Calculated properties

| Compound | Symmetry | Functional | Result |
|---|---|---|---|
| ordered SrTe0.25S0.75 | R-3m | HSE06 | calculated direct gap E_g^dir 2.90 eV |
| Co2BaO4 | Cmc21 | r2SCAN+U | volume per atom 15.1 Å³ per atom |
| TaPtKTe3 | P21/m | r²SCAN | ρ 7.76 g/cm³; crystal binding energy relative to isolated atoms 4.20 eV per atom; total DOS at the Fermi energy 0.03 per eV per atom |
| BiBaCs | P4/nmm | PBE | enthalpy of formation -0.71 eV per atom |